Simulation summary

When Ba3SnN in P6_3/mmc is calculated with r2SCAN+rVV10, the signed spin polarisation of the current (majority +, minority −) is -53 %, the √⟨v_F²⟩ is 3.12 10⁵ m/s, the minimum plasma energy ħω_p over all directions is 1.80 eV, the product of bulk resistivity and electron mean free path is 33.8 10⁻¹⁶ Ω m², the resistivity × electron MFP, best axis is 29.3 10⁻¹⁶ Ω m² and the ρ_0λ along the worst transport axis is 48.9 10⁻¹⁶ Ω m².